Simulation summary

According to PET-MAD-S 1.6 (machine-learned potential), AlGa4N6Sc (space group Cm, No. 8) has a volume of 11.7 Å3/atom.